Calculated properties

* Lu₃B₅O₁₂ [Pmna], Luᵢ center, at the allowed chemical potentials that minimize its formation energy: r2SCAN with HSE06 band edges defect formation energy at the valence band maximum (q = -3) 31.26 eV
* Ca₂SiS₄ [Pnma], Cl_S center, 8d site (0.17, 0.54, 0.27), growth conditions most favorable to the defect: r2SCAN with HSE06 band edges defect formation energy at the valence band maximum (q = +1) -1.12 eV, defect formation energy at the valence band maximum (q = 0) 1.56 eV, defect formation energy at the valence band maximum (q = -1) 4.65 eV
* Li₃NbO₄ [P2/c], Oᵢ center, at the allowed chemical potentials that minimize its formation energy: r2SCAN with HSE06 band edges defect formation energy at the valence band maximum (q = -2) 9.74 eV
* K₄B₁₀O₁₅(OH)₄ [C2/c], Va_K center, at (0.22, 0.39, 0.35), Wyckoff 8f, defect E_form minimized over allowed chemical potentials: r2SCAN with HSE06 band edges (remark: further charges may be stable) defect formation energy at the valence band maximum (q = 0) 1.32 eV, defect formation energy at the valence band maximum (q = -1) 3.63 eV